Computed values

Au₅Ag₂Zn₅ (space group C2/m), Au-site Co (CoAu) (next to 4 Ag, 2 Au and 6 Zn), on 1 of 15 sublattice sites by r2SCAN → DOS spin polarization near EF -2.62 %, total spin moment per cell 1.785 μ_B, maximum atom-resolved spin moment 1.879 μ_B